TiO₂ (titanium dioxide) (P6₃/mmc) / GFN1-xTB (tight binding) / calculated electronic band gap: 3.17 eV; vs lab value: TiO2 (TiO2(B)): band gap 3.0 eV (n-type)
C (carbon) (R-3m), sheared by +1.2% between the [1-100] and [11-20] axes / GFN1-xTB (tight binding) / calculated electronic band gap: 0.00 eV; vs lab value: unstrained C (diamond, Fd-3m): band gap 5.45 eV